Calculated properties

| Crystal | System | Theory | Remark | Result |
|---|---|---|---|---|
| decomposition of adsorbed CHCHCHCCH to adsorbed CHCCH and adsorbed C2H2 on Co/Si-terminated CoSi2(110) | - | harmonic transition-state theory on RPBE//rev-vdW-DF2 | - | log10 of the forward rate constant in s⁻¹ (200 °C) -5.5; log10 of the forward rate constant in s⁻¹ (300 °C) -2.3; log10 of the forward rate constant in s⁻¹ (400 °C) 0.0; log10 of the backward rate constant in s⁻¹ (300 °C, per site at unit coverages) 2.4 |
| the reaction SiH3CH3* → CH3* + SiH3* on Si-terminated NbSi2(10-12) precovered with 7.8 CH3 per nm² | 1.53 nm² cell | harmonic transition-state theory on optB88-vdW//rev-vdW-DF2 | the same calculation in rev-vdW-DF2 missed its lab check on clean surfaces' barriers; the surface itself rearranges; the barrier may be far too high, as the path may not begin at the reactant's lowest pose; the layer rearranges into a higher form than its reference, and a lower one may exist; may include a further rebuilding of the surface; only an estimate, as no saddle converged | log10 of the forward rate constant in s⁻¹ (200 °C) -8.7; log10 of the forward rate constant in s⁻¹ (300 °C) -5.5; log10 of the forward rate constant in s⁻¹ (400 °C) -3.2 |